With Boltzmann equation in r2SCAN+U, with Ni's mass set to 183.8, we obtain for inverse spinel NiFe2O4 (Imma) (temperature: 300, mass of: Ni, mass: 183.8) (remark: without scattering by spins) a r2SCAN+U Boltzmann-transport lattice thermal conductivity κ_lat at 300 K, averaged over x, y and z, with the mass of one element artificially changed of 21.03 W m-1 K-1, a maximum directional κ_lat at T = 300 K from the phonon BTE with r²SCAN+U force constants and an artificial mass for one element of 21.71 W m-1 K-1, a κ_lat along the lowest-conductivity axis (T = 300 K, BTE, r²SCAN+U, mass of one atomic species changed) of 20.23 W m-1 K-1, a κL,max/κL,min at 300 K with the mass of one element modified (r²SCAN+U, BTE) of 1.07, a r2SCAN+U BTE mean phonon thermal conductivity κph at 300 K with no isotope disorder and the mass of one element substituted of 21.64 W m-1 K-1 and a lattice thermal conductivity along the a axis at 300 K from the Boltzmann transport equation using r²SCAN+U, with the mass of one element altered of 21.15 W m-1 K-1.
With Boltzmann equation in r2SCAN+U, with V's mass set to 99.4, we obtain for Ti2V2O7 (P-1, triclinic) (temperature: 300, mass of: V, mass: 99.4) (remark: without scattering by spins) a r2SCAN+U Boltzmann-transport lattice thermal conductivity κ_lat at 300 K, averaged over x, y and z, with the mass of one element artificially changed of 9.31 W m-1 K-1, a maximum directional κ_lat at T = 300 K from the phonon BTE with r²SCAN+U force constants and an artificial mass for one element of 10.42 W m-1 K-1, a κ_lat along the lowest-conductivity axis (T = 300 K, BTE, r²SCAN+U, mass of one atomic species changed) of 8.07 W m-1 K-1, a κL,max/κL,min at 300 K with the mass of one element modified (r²SCAN+U, BTE) of 1.29, a r2SCAN+U BTE mean phonon thermal conductivity κph at 300 K with no isotope disorder and the mass of one element substituted of 9.32 W m-1 K-1 and a lattice thermal conductivity along the a axis at 300 K from the Boltzmann transport equation using r²SCAN+U, with the mass of one element altered of 8.83 W m-1 K-1.
Calculations on Ca2VCl6 (C2/m, monoclinic) (temperature: 300, mass of: V, mass: 24.3) with Boltzmann equation in r2SCAN+U+rVV10, with V's mass set to 24.3 (remark: without scattering by spins) yield a r2SCAN+U Boltzmann-transport lattice thermal conductivity κ_lat at 300 K, averaged over x, y and z, with the mass of one element artificially changed of 3.45 W m-1 K-1, a maximum directional κ_lat at T = 300 K from the phonon BTE with r²SCAN+U force constants and an artificial mass for one element of 5.30 W m-1 K-1, a κ_lat along the lowest-conductivity axis (T = 300 K, BTE, r²SCAN+U, mass of one atomic species changed) of 0.75 W m-1 K-1, a r2SCAN+U BTE mean phonon thermal conductivity κph at 300 K with no isotope disorder and the mass of one element substituted of 3.50 W m-1 K-1, a lattice thermal conductivity along the a axis at 300 K from the Boltzmann transport equation using r²SCAN+U, with the mass of one element altered of 2.40 W m-1 K-1 and a b-axis lattice thermal conductivity κl at T = 300 K from Boltzmann transport theory in r2SCAN+U, with one element assigned a different mass of 5.30 W m-1 K-1.
With Boltzmann equation in r2SCAN+U, with Mg's mass set to 65.4, we obtain for wolframite-type MgWO4 (temperature: 300, mass of: Mg, mass: 65.4) a r2SCAN+U Boltzmann-transport lattice thermal conductivity κ_lat at 300 K, averaged over x, y and z, with the mass of one element artificially changed of 7.30 W m-1 K-1, a maximum directional κ_lat at T = 300 K from the phonon BTE with r²SCAN+U force constants and an artificial mass for one element of 10.04 W m-1 K-1, a κ_lat along the lowest-conductivity axis (T = 300 K, BTE, r²SCAN+U, mass of one atomic species changed) of 5.11 W m-1 K-1, a κL,max/κL,min at 300 K with the mass of one element modified (r²SCAN+U, BTE) of 1.97, a r2SCAN+U BTE mean phonon thermal conductivity κph at 300 K with no isotope disorder and the mass of one element substituted of 7.38 W m-1 K-1 and a mean relative phonon linewidth at 300 K (BTE, r2SCAN+U, one element's mass changed) of 1.60 %.
Calculations on SrV2O5 (Pmmn, orthorhombic) (temperature: 300, mass of: Sr, mass: 24.3) with Boltzmann equation in r2SCAN+U, with Sr's mass set to 24.3 (remark: without scattering by spins) yield a r2SCAN+U Boltzmann-transport lattice thermal conductivity κ_lat at 300 K, averaged over x, y and z, with the mass of one element artificially changed of 8.82 W m-1 K-1, a maximum directional κ_lat at T = 300 K from the phonon BTE with r²SCAN+U force constants and an artificial mass for one element of 12.82 W m-1 K-1, a κ_lat along the lowest-conductivity axis (T = 300 K, BTE, r²SCAN+U, mass of one atomic species changed) of 4.87 W m-1 K-1, a κL,max/κL,min at 300 K with the mass of one element modified (r²SCAN+U, BTE) of 2.64, a r2SCAN+U BTE mean phonon thermal conductivity κph at 300 K with no isotope disorder and the mass of one element substituted of 8.84 W m-1 K-1 and a lattice thermal conductivity along the a axis at 300 K from the Boltzmann transport equation using r²SCAN+U, with the mass of one element altered of 12.82 W m-1 K-1.
Calculations on Ca2MgCl6 (C2/m, monoclinic) (temperature: 300, mass of: Cl, mass: 79.9) with Boltzmann equation in r2SCAN+U+rVV10, with Cl's mass set to 79.9 yield a r2SCAN+U Boltzmann-transport lattice thermal conductivity κ_lat at 300 K, averaged over x, y and z, with the mass of one element artificially changed of 1.65 W m-1 K-1, a maximum directional κ_lat at T = 300 K from the phonon BTE with r²SCAN+U force constants and an artificial mass for one element of 2.25 W m-1 K-1, a κ_lat along the lowest-conductivity axis (T = 300 K, BTE, r²SCAN+U, mass of one atomic species changed) of 0.51 W m-1 K-1, a κL,max/κL,min at 300 K with the mass of one element modified (r²SCAN+U, BTE) of 4.44, a r2SCAN+U BTE mean phonon thermal conductivity κph at 300 K with no isotope disorder and the mass of one element substituted of 1.66 W m-1 K-1 and a mean relative phonon linewidth at 300 K (BTE, r2SCAN+U, one element's mass changed) of 4.90 %.
Calculations on ilmenite-type MnSnO3 (temperature: 300, mass of: Sn, mass: 47.9) with Boltzmann equation in r2SCAN+U, with Sn's mass set to 47.9 (remark: without scattering by spins) yield a r2SCAN+U Boltzmann-transport lattice thermal conductivity κ_lat at 300 K, averaged over x, y and z, with the mass of one element artificially changed of 9.02 W m-1 K-1, a maximum directional κ_lat at T = 300 K from the phonon BTE with r²SCAN+U force constants and an artificial mass for one element of 9.87 W m-1 K-1, a κ_lat along the lowest-conductivity axis (T = 300 K, BTE, r²SCAN+U, mass of one atomic species changed) of 7.30 W m-1 K-1, a κL,max/κL,min at 300 K with the mass of one element modified (r²SCAN+U, BTE) of 1.35, a r2SCAN+U BTE mean phonon thermal conductivity κph at 300 K with no isotope disorder and the mass of one element substituted of 9.04 W m-1 K-1 and a lattice thermal conductivity along the a axis at 300 K from the Boltzmann transport equation using r²SCAN+U, with the mass of one element altered of 9.87 W m-1 K-1.
Calculations on CoAs2O6 (P-31m, trigonal) (temperature: 300, grain: 50, mass of: As, mass: 50.9) with Boltzmann equation in r2SCAN+U, with As's mass set to 50.9 (remark: without scattering by spins) yield a r2SCAN+U Boltzmann-transport lattice thermal conductivity κ_lat at 300 K, averaged over x, y and z, with the mass of one element artificially changed of 19.91 W m-1 K-1, a maximum directional κ_lat at T = 300 K from the phonon BTE with r²SCAN+U force constants and an artificial mass for one element of 23.71 W m-1 K-1, a κ_lat along the lowest-conductivity axis (T = 300 K, BTE, r²SCAN+U, mass of one atomic species changed) of 12.30 W m-1 K-1, a κL,max/κL,min at 300 K with the mass of one element modified (r²SCAN+U, BTE) of 1.93, a r2SCAN+U BTE mean phonon thermal conductivity κph at 300 K with no isotope disorder and the mass of one element substituted of 19.94 W m-1 K-1 and a lattice thermal conductivity along the a axis at 300 K from the Boltzmann transport equation using r²SCAN+U, with the mass of one element altered of 23.71 W m-1 K-1.
Calculations on Mg3WO6 (R-3, rhombohedral) (temperature: 300, mass of: Mg, mass: 54.9) with Boltzmann equation in r2SCAN+U, with Mg's mass set to 54.9 yield a r2SCAN+U Boltzmann-transport lattice thermal conductivity κ_lat at 300 K, averaged over x, y and z, with the mass of one element artificially changed of 3.18 W m-1 K-1, a maximum directional κ_lat at T = 300 K from the phonon BTE with r²SCAN+U force constants and an artificial mass for one element of 3.31 W m-1 K-1, a κ_lat along the lowest-conductivity axis (T = 300 K, BTE, r²SCAN+U, mass of one atomic species changed) of 2.92 W m-1 K-1, a κL,max/κL,min at 300 K with the mass of one element modified (r²SCAN+U, BTE) of 1.13, a r2SCAN+U BTE mean phonon thermal conductivity κph at 300 K with no isotope disorder and the mass of one element substituted of 3.19 W m-1 K-1 and a mean relative phonon linewidth at 300 K (BTE, r2SCAN+U, one element's mass changed) of 4.14 %.
Calculations on RbMnIO6 (P312, trigonal) (temperature: 300, mass of: Rb, mass: 39.1) with Boltzmann equation in r2SCAN+U, with Rb's mass set to 39.1 (remark: without scattering by spins) yield a r2SCAN+U Boltzmann-transport lattice thermal conductivity κ_lat at 300 K, averaged over x, y and z, with the mass of one element artificially changed of 7.79 W m-1 K-1, a maximum directional κ_lat at T = 300 K from the phonon BTE with r²SCAN+U force constants and an artificial mass for one element of 10.88 W m-1 K-1, a κ_lat along the lowest-conductivity axis (T = 300 K, BTE, r²SCAN+U, mass of one atomic species changed) of 1.59 W m-1 K-1, a κL,max/κL,min at 300 K with the mass of one element modified (r²SCAN+U, BTE) of 6.83, a r2SCAN+U BTE mean phonon thermal conductivity κph at 300 K with no isotope disorder and the mass of one element substituted of 7.82 W m-1 K-1 and a lattice thermal conductivity along the a axis at 300 K from the Boltzmann transport equation using r²SCAN+U, with the mass of one element altered of 10.88 W m-1 K-1.
Calculations on Lu2NiMnO6 (P21/c) (temperature: 300, mass of: O, mass: 4.0) with Boltzmann equation in r2SCAN+U, with O's mass set to 4 (remark: without scattering by spins) yield a r2SCAN+U Boltzmann-transport lattice thermal conductivity κ_lat at 300 K, averaged over x, y and z, with the mass of one element artificially changed of 11.59 W m-1 K-1, a maximum directional κ_lat at T = 300 K from the phonon BTE with r²SCAN+U force constants and an artificial mass for one element of 12.73 W m-1 K-1, a κ_lat along the lowest-conductivity axis (T = 300 K, BTE, r²SCAN+U, mass of one atomic species changed) of 10.44 W m-1 K-1, a κL,max/κL,min at 300 K with the mass of one element modified (r²SCAN+U, BTE) of 1.22, a r2SCAN+U BTE mean phonon thermal conductivity κph at 300 K with no isotope disorder and the mass of one element substituted of 11.74 W m-1 K-1 and a lattice thermal conductivity along the a axis at 300 K from the Boltzmann transport equation using r²SCAN+U, with the mass of one element altered of 11.34 W m-1 K-1.
With Boltzmann equation in r2SCAN+U, with Sr's mass set to 137.3, we obtain for BaSrNiWO6 (F-43m, cubic) (temperature: 300, mass of: Sr, mass: 137.3) (remark: without scattering by spins) a r2SCAN+U Boltzmann-transport lattice thermal conductivity κ_lat at 300 K, averaged over x, y and z, with the mass of one element artificially changed of 1.95 W m-1 K-1, a maximum directional κ_lat at T = 300 K from the phonon BTE with r²SCAN+U force constants and an artificial mass for one element of 1.95 W m-1 K-1, a κ_lat along the lowest-conductivity axis (T = 300 K, BTE, r²SCAN+U, mass of one atomic species changed) of 1.95 W m-1 K-1, a κL,max/κL,min at 300 K with the mass of one element modified (r²SCAN+U, BTE) of 1.00, a r2SCAN+U BTE mean phonon thermal conductivity κph at 300 K with no isotope disorder and the mass of one element substituted of 1.96 W m-1 K-1 and a lattice thermal conductivity along the a axis at 300 K from the Boltzmann transport equation using r²SCAN+U, with the mass of one element altered of 1.95 W m-1 K-1.
Calculations on MgNi4O8 (R-3m) (temperature: 300, mass of: Mg, mass: 96.0) with Boltzmann equation in r2SCAN+U, with Mg's mass set to 96 (remark: without scattering by spins) yield a r2SCAN+U Boltzmann-transport lattice thermal conductivity κ_lat at 300 K, averaged over x, y and z, with the mass of one element artificially changed of 20.81 W m-1 K-1, a maximum directional κ_lat at T = 300 K from the phonon BTE with r²SCAN+U force constants and an artificial mass for one element of 27.01 W m-1 K-1, a κ_lat along the lowest-conductivity axis (T = 300 K, BTE, r²SCAN+U, mass of one atomic species changed) of 8.40 W m-1 K-1, a κL,max/κL,min at 300 K with the mass of one element modified (r²SCAN+U, BTE) of 3.22, a r2SCAN+U BTE mean phonon thermal conductivity κph at 300 K with no isotope disorder and the mass of one element substituted of 22.07 W m-1 K-1 and a lattice thermal conductivity along the a axis at 300 K from the Boltzmann transport equation using r²SCAN+U, with the mass of one element altered of 27.01 W m-1 K-1.
Calculations on Mg2Mo3O8 (P63mc) (temperature: 300, mass of: Mo, mass: 118.7) with Boltzmann equation in r2SCAN+U, with Mo's mass set to 118.7 yield a r2SCAN+U Boltzmann-transport lattice thermal conductivity κ_lat at 300 K, averaged over x, y and z, with the mass of one element artificially changed of 18.42 W m-1 K-1, a maximum directional κ_lat at T = 300 K from the phonon BTE with r²SCAN+U force constants and an artificial mass for one element of 21.96 W m-1 K-1, a κ_lat along the lowest-conductivity axis (T = 300 K, BTE, r²SCAN+U, mass of one atomic species changed) of 11.34 W m-1 K-1, a κL,max/κL,min at 300 K with the mass of one element modified (r²SCAN+U, BTE) of 1.94, a r2SCAN+U BTE mean phonon thermal conductivity κph at 300 K with no isotope disorder and the mass of one element substituted of 19.52 W m-1 K-1 and a mean relative phonon linewidth at 300 K (BTE, r2SCAN+U, one element's mass changed) of 0.84 %.
Calculations on spinel Ni2GeO4 (temperature: 300, mass of: Ge, mass: 28.1) with Boltzmann equation in r2SCAN+U, with Ge's mass set to 28.1 (remark: without scattering by spins) yield a r2SCAN+U Boltzmann-transport lattice thermal conductivity κ_lat at 300 K, averaged over x, y and z, with the mass of one element artificially changed of 33.36 W m-1 K-1, a maximum directional κ_lat at T = 300 K from the phonon BTE with r²SCAN+U force constants and an artificial mass for one element of 33.36 W m-1 K-1, a κ_lat along the lowest-conductivity axis (T = 300 K, BTE, r²SCAN+U, mass of one atomic species changed) of 33.36 W m-1 K-1, a κL,max/κL,min at 300 K with the mass of one element modified (r²SCAN+U, BTE) of 1.00, a r2SCAN+U BTE mean phonon thermal conductivity κph at 300 K with no isotope disorder and the mass of one element substituted of 34.28 W m-1 K-1 and a lattice thermal conductivity along the a axis at 300 K from the Boltzmann transport equation using r²SCAN+U, with the mass of one element altered of 33.36 W m-1 K-1.
With Boltzmann equation in r2SCAN+U, with Gd's mass set to 55.8, we obtain for GdCuO2 (R-3m, rhombohedral) (temperature: 300, mass of: Gd, mass: 55.8) (remark: without scattering by spins) a r2SCAN+U Boltzmann-transport lattice thermal conductivity κ_lat at 300 K, averaged over x, y and z, with the mass of one element artificially changed of 19.31 W m-1 K-1, a maximum directional κ_lat at T = 300 K from the phonon BTE with r²SCAN+U force constants and an artificial mass for one element of 22.87 W m-1 K-1, a κ_lat along the lowest-conductivity axis (T = 300 K, BTE, r²SCAN+U, mass of one atomic species changed) of 17.53 W m-1 K-1, a κL,max/κL,min at 300 K with the mass of one element modified (r²SCAN+U, BTE) of 1.30, a r2SCAN+U BTE mean phonon thermal conductivity κph at 300 K with no isotope disorder and the mass of one element substituted of 19.83 W m-1 K-1 and a lattice thermal conductivity along the a axis at 300 K from the Boltzmann transport equation using r²SCAN+U, with the mass of one element altered of 17.53 W m-1 K-1.